compound & space group & case & functional & remark & electron band mass [mₑ] \\
\hline
LuAl3O6 & R3 & -0.8% uniaxial strain along [1-100] & r2SCAN meta-GGA & - & 0.40 \\
Fe1 Na1 O6 Sn2 & C2/c & (001) biaxial strain, ε = -0.8% & r2SCAN meta-GGA & not the ground state & 2.20 \\